Crystal, Case, Method, Remark, "E_sol (most stable site, per atom, vs. Cl2 gas) [eV]"
an extra Cl atom in amorphous TaC, "in one cell, at the most stable site, with nearby atoms Ta 2.57, Ta 2.62, Ta 2.73, C 2.79, Ta 2.81, C 2.85, C 2.89, C 2.94, Ta 3.15 Å away, without zero-point energy", RPBE on rescaled r²SCAN geometries, "not checked against measurements; the glass itself settled at a site, which makes this unsure; a cell of the glass isn't fully settled; a most stable site has a host atom moved to another place, and a lower one may have been missed; a learned potential made the glass", -0.92